Simulation summary

- rhodium cluster containing 3 atoms on alpha-cristobalite SiO2(101), single silanol density 4.9 per nm², no reaction with the surface: rev-vdW-DF2 (remark: the same calculation in r2SCAN+rVV10 missed its lab check; may include a change of the surface itself; rests on an intact structure that is metastable against reacting with the surface; the flat form isn't level) energy of the heaped or upright form less the flat-lying form -0.24 eV